Calculated properties

Compound  Symmetry  System  Theory  Remark  Result
atomic carbon adsorbed as a layer on Si/Ti-terminated Ti₅Si₃(0001)  -  1.44 nm² cell  rev-vdW-DF2  -  work function at a coverage of 2.1 per nm² 4.58 eV; mean atoms-in-molecules (Bader) net charge per adsorbate at 2.1 per square nanometre -1.91 e
an adlayer of NH on Si-terminated PtSi(011) (axes b < a < c)  -  1.58 nm² cell  rev-vdW-DF2  the surface itself rearranges; at best metastable in rev-vdW-DF2; lies above a mixture of thinner and denser layers in rev-vdW-DF2; may be far too high, as forms that rebuild the surface were set aside  work function at a coverage of 12.7 per nm² 4.24 eV; mean atoms-in-molecules (Bader) net charge per adsorbate at 12.7 per square nanometre -1.21 e
coherently strained Ti on Hf(0001)  -  3 monolayers  r²SCAN+rVV10  the slab's magnetism may be an artefact  surface work function 3.84 eV; nearest-neighbour distance between first-layer atoms and substrate Hf atoms 2.96 Å; abs(μ_spin) per atom (Hirshfeld, top layer) 1.31 μ_B; top-layer ε_d relative to E_F 1.06 eV
Al₃Sc  Pm3̄m  free-standing 1.89 nm thick (111) film, 8 atomic layers, with 3.5 F atoms/nm² adsorbed in an ordered layer on the top face  RPBE on rescaled r²SCAN geometries  this method missed its lab check on elements' work functions  mean work function φ (upper and lower surfaces) 4.23 eV
layer of N adatoms on the Si-terminated (101̄2) surface of NbSi₂  -  1.53 nm² cell  rev-vdW-DF2  the surface itself rearranges; at best metastable in rev-vdW-DF2; may be far too high, as forms that rebuild the surface were set aside  work function at a coverage of 14.3 per nm² 4.96 eV; mean atoms-in-molecules (Bader) net charge per adsorbate at 14.3 per square nanometre -1.96 e; work function at a coverage of 15.0 per nm² 5.35 eV; mean atoms-in-molecules (Bader) net charge per adsorbate at 15.0 per square nanometre -1.97 e
an adlayer of CO on Si-terminated TaSi2(10-12)  -  1.53 nm² cell  rev-vdW-DF2  at best metastable in rev-vdW-DF2; lies above a mixture of thinner and denser layers in rev-vdW-DF2  work function at a coverage of 11.8 per nm² 5.60 eV; mean atoms-in-molecules (Bader) net charge per adsorbate at 11.8 per square nanometre -0.51 e
Al  Fm3̄m  free-standing 0.42 nm thick (110) film, 3 atomic layers  RPBE on rescaled r²SCAN geometries  this method missed its lab check on elements' work functions  Φ 4.18 eV
Mo  Im-3m  free-standing 1.12 nm thick (110) film, 5 atomic layers, with 7.1 F atoms/nm² adsorbed in an ordered layer on the top face  PBEsol on rescaled r²SCAN geometries  this method missed its lab check on elements' work functions  mean work function φ (upper and lower surfaces) 4.91 eV
RhAl  Pm3̄m  free-standing 1.94 nm thick (100) film, 13 atomic layers, both faces Al-terminated  RPBE on rescaled r²SCAN geometries  this method missed its lab check on elements' work functions  Φ 3.89 eV
Nb  Im3̄m  free-standing 2.35 nm thick (110) film, 10 atomic layers  RPBE on rescaled r²SCAN geometries  this method missed its lab check on elements' work functions  Φ 4.36 eV
adsorption layer of OH on the (021) facet of TiSi₂ (C49 phase, silicon termination, cell edges a < c < b)  -  1.36 nm² cell  rev-vdW-DF2  the surface itself rearranges; may be far too high, as forms that rebuild the surface were set aside  work function at a coverage of 13.3 per nm² 3.53 eV; mean atoms-in-molecules (Bader) net charge per adsorbate at 13.3 per square nanometre -0.81 e
MoSi₂  I4/mmm  free-standing 1.13 nm thick (110) film, 5 atomic layers, with 5.6 H atoms/nm² adsorbed in an ordered layer on the top face  RPBE on rescaled r²SCAN geometries  this method missed its lab check on elements' work functions  mean work function φ (upper and lower surfaces) 4.62 eV